Computed values

| Crystal | Symmetry | System | Theory | Remark | E_form [eV per atom] |
|---|---|---|---|---|---|
| rhombohedral BaSr2Zr2Nb2O12 | No. 160 | - | PBEsol | - | -3.15 |
| tetragonal chromium disulfide (CrS2) | No. 122 | - | LDA | doubtful: it includes the strain energy of another functional's geometry | -0.40 |
| monoclinic CsAg3S2 | No. 12 | - | PBEsol | - | -0.42 |
| rhombohedral ScSbSe2Te | No. 160 | two-dimensional (2D) nanosheet, 1 monolayer | PET-OMAD-S+D3(BJ) (machine-learned potential) | - | -0.76 |
| TiGeSi | C2/c | - | PBE | doubtful: it includes the strain energy of another functional's geometry | -0.46 |
| orthorhombic PbHfS3 | No. 62 | - | r2SCAN | doubtful: it includes the strain energy of another functional's geometry | -1.37 |
| rhombohedral RbKSn2O3 | No. 166 | - | WC | doubtful: it includes the strain energy of another functional's geometry | -1.43 |
| 3R-WS2 | R3m | sheet, 1 layer | PBE+D3(BJ) | - | -0.85 |
| hexagonal Hf3Ti2MoN6 | No. 189 | - | LDA | - | -1.91 |
| tetragonal HfZrTiN3 | No. 107 | - | revTPSS | doubtful: it includes the strain energy of another functional's geometry | -1.82 |
| Bi3Sb3Se3TeS5 | - | two-dimensional (2D) nanosheet | PET-OMat-S (machine-learned potential) | - | -0.28 |
| triclinic ordered ZrSe0.75S1.25 | No. 1 | - | r2SCAN | - | -1.64 |